With HSE06@PBE, we obtain for BeHgZn₂Te₄ in C2, no. 5 (biaxial ε∥ = +0.8%, (001) plane) a theoretical band gap of 1.7 eV.
Calculations on Al3P2As in Imm2 (+0.8% biaxial strain in the (001) plane) with GFN1-xTB (tight binding) yield a volume of 22 Å³/atom.
Calculations on a free-standing 2D crystal of TaInPCl with HSE03 (remark: doubtful: the step to a band edge, which was taken from another method's bands, may not hold here) yield a work function of 4.3 eV.
Calculations on SnGeO₄ in C2/m, no. 12 with DFT-r2SCAN yield an electron effective mass of 0.42 m_e.
Calculations on Ga₆AlAs₆Sb in Cm, no. 8 (biaxial ε∥ = -0.8%, (001) plane) with HSE06@PBE yield a theoretical smallest direct gap of 1.040 eV.
With DFT-PBE, we obtain for LuYNi₂In in Amm2, no. 38 a density of states within about 0.2 eV of the Fermi level of 0.554 states/eV per atom.
Calculations on CdSnO₂ in P4mm, no. 99 (at 1 GPa) with rev-vdW-DF2 yield a theoretical smallest direct gap of 1.092 eV.
With SevenNet-0 (machine-learned potential), we obtain for Cd4GeSiO8 in I-4 a shear modulus (Hill average) of 22.29 GPa, a Young's modulus (Hill average) of 60.84 GPa, an elastic constant C11 of 93.99 GPa, an elastic constant C12 of 67.83 GPa, an elastic constant C13 of 61.96 GPa and an elastic constant C33 of 103.7 GPa.
With DFT-PBEsol, we obtain for chalcopyrite CuGaTe₂ in I4̄2d, no. 122 a bulk modulus of 57 GPa. In the lab, it shows a bulk modulus of 44 GPa (chalcopyrite).
With MACE-MPA-0 (machine-learned potential), we obtain for Ti2MnFe in P4/mmm (remark: without LO-TO splitting) a highest zone-center phonon of 322 cm-1.
With LAK, we obtain for Heusler TiNi₂Ga in Fm3̄m, no. 225 (using the TiNi₂Al cell parameters) a density of states within about 0.2 eV of the Fermi level of 0.778 states/eV per atom, a mean Fermi velocity of 3.027 10⁵ m/s, a spin polarisation near the Fermi level of -2.72 % and a largest spin moment on one atom of 0.131 μB.
Calculations on InBPSb in Pmm2, no. 25 with PBE+D3(BJ) yield a density of states within about 0.2 eV of the Fermi level of 0.447 states/eV per atom and a mean Fermi velocity of 6.682 10⁵ m/s.